Computed values

* annealed Al-doped Si (Al content 10^20.25 cm⁻³, growth temperature 625 °C, hydrogen pressure during growth 10^−1 bar, annealing temperature 300 °C): VASP (PBEsol with hybrid band edges) common logarithm of the number of holes per cubic centimeter 19.66, chemical potential excess over saturation 0.673 eV
* HfPbF$_{8}$ (C2/m): r2SCAN+rVV10 ΔH$_{f}$ -3.02 eV/atom
* CeMn2Ge2 (I4/mmm): DFT (r2SCAN) total magnetic moment per atom 0.00 μ_B/atom [observed: saturation moment per atom = 0.62 μB (ThCr2Si2 type, powder, 4.2 K, at 20 kOe, Faraday method)]
* Rh$_{2}$PaLi (Fm$\bar{3}$m), (331)-oriented surface: DFT (r2SCAN) specific surface energy 1.08 J m⁻²
* K2NiF4-type CdCs$_{2}$Cl$_{4}$ (I4/mmm): r2SCAN+rVV10 mass density 3.74 g/cm³, energy relative to the most stable decomposition products -2 meV per atom, cohesive energy E$_{c}$ 3.17 eV/atom
* CoUAs$_{2}$ (P4/nmm): DFT (r2SCAN) ΔH$_{f}$ -0.71 eV/atom
* NiRb$_{2}$F$_{6}$ (Fm$\bar{3}$m): r2SCAN+U calculated direct gap E$_{g}$^dir 3.02 eV
* SnPd$_{6}$Ca (P6$_{3}$/mmc): DFT (r2SCAN) total magnetic moment per atom 0.00 μ_B/atom
* Er$_{2}$Cs$_{3}$Cl$_{9}$ (R$\bar{3}$c): r2SCAN+rVV10 (remark: 4f levels left out) calculated energy band gap 5.47 eV
* WRb$_{3}$O$_{4}$F (Imma): DFT (r2SCAN) mass density 4.26 g/cm³, energy relative to the most stable decomposition products 28 meV per atom, cohesive energy E$_{c}$ 4.94 eV/atom
* Sn$_{2}$CdCl$_{6}$ (R$\bar{3}$m), (01$\bar{1}$2)-oriented surface: r2SCAN+rVV10 specific surface energy 0.17 J m⁻²
* UCu4Al8 (I4/mmm), interstitial H: DFT (r2SCAN) binding energy of a single interstitial H atom -0.57 eV, volume occupied by a single inserted H atom 1.6 Å^3, M$_{tot}$(host cell + one H atom) − M$_{tot}$(host cell) 0.03 μB
* Si: silicon with 1 C, 1 N and 2 H added, and 1 Si removed, in charge state −1, structure 9ec770: our DFT code (PBEsol) energy relative to the initial configuration -1.08 eV
* YTaON2 (Cc), (010) surface: DFT (r2SCAN) ionization potential (IP) 5.19 eV
* Si–O–Si(NH) dimer terminated by H$_{2}$N (left) and F (right) and strained by −1%: VASP (PBE, half hole) Si 2p CLS (left atom) 1.52 eV, Si(2p) core-electron binding energy shift at the right atom 2.13 eV
* Sn$_{5}$Ni$_{3}$Cs (P6/mmm), (0001)-oriented surface, no spin: DFT (PBE) specific surface energy 0.22 J m⁻²
* Y$_{2}$O$_{2}$ICl (R3m): DFT (r2SCAN) ΔH$_{f}$ -3.18 eV/atom
* Ni$_{3}$Co$_{2}$FeP$_{3}$ (Amm2): DFT (r2SCAN) total magnetic moment per atom 0.14 μ_B/atom
* magnesium-doped GaSb (10^16.5 cm⁻³) codoped with oxygen (10^15 cm⁻³) and grown at T = 700 °C with anion share 0.05: VASP (PBEsol) (remark: an upper limit) solid solubility as log10(atoms/cm³) 10.00
* La3Sc (Pm-3m), (111) surface: DFT (PBE) specific surface energy 0.81 J m⁻²
* GaOs$_{2}$B (Amm2): DFT (r2SCAN) ΔH$_{f}$ -0.04 eV/atom
* Th$_{2}$BaSi$_{6}$ (P6/mmm): DFT (r2SCAN) average volume per atom 22.0 Å³ per atom
* GaNaF$_{4}$ (C2/m): DFT (r2SCAN) total magnetic moment per atom 0.00 μ_B/atom
* ZnF2 (P3121): DFT (r2SCAN) calculated direct gap E$_{g}$^dir 4.39 eV [observed: ZnF2 (P42/mnm): band gap = 7.0 eV]